First-principles data

According to r2SCAN meta-GGA, Nb3W (space group P4/mmm) ((100) in-plane biaxial strain of -0.8%) has a V/N of 17.3 Å^3/atom.
At the DFT (PBE) level, C3Nb3SiTi (space group P3m1) shows a V/N of 12.4 Å^3/atom.
According to DFT (PBE), Ni5S8 (space group C2/m) has a V/N of 15.5 Å^3/atom.
According to PET-OMat-S (machine-learned potential), Al2GaN3 (space group P-3m1) has a V/N of 8.9 Å^3/atom.